PdKCsCl₆ (#149)
functional: HSE06
calculated band gap: 2.89 eV

EuTa6O16 (Amm2)
functional: HSE06
calculated band gap: 1.01 eV